CsRbLiInCl6 in F-43m; MACE-MPA-0 (machine-learned potential) (remark: doubtful: the cell and its end members may not have kept one structure); energy of mixing from Rb2LiInCl6 and Cs2LiInCl6 in the Fm-3m structure: 0.523 meV/atom